At the r2SCAN+rVV10 level, a surface O atom (bonded to H and Si, and to Zr of the adsorbate; level with the adsorbate-free surface's top heavy atom) beside the adsorbed product of the step O-Zr(NMe2)3* → O-ZrH(NMe2)2* + MeN=CH2 (earlier: Zr(NMe2)4 binds at O-H and loses NMe2 as HNMe2) on SiO2(101) (α-cristobalite, single SiOH: 4.9 nm⁻²) (coverage 0.61 per nm²) (remark: the product may have lower forms) shows a r(O-H) of 0.96 Å, a r(O-Si) of 1.65 Å and a length of the O-Zr bond to the adsorbed species of 2.52 Å.